{"formula": "Ta3Br6Cl2", "case": "two-dimensional (2D) nanosheet", "xc": "DFT-PBEsol", "remark": "doubtful: the cell and its end members may not have kept one structure", "energy of mixing from Ta3Br8 and Ta3Cl8 as such sheets [meV/atom]": 13.89}